With r2SCAN+U, we obtain for a random alloy of Ni2Ge0.25Fe0.75O4 (Fd-3m) a volume of 10.0 Å^3/atom.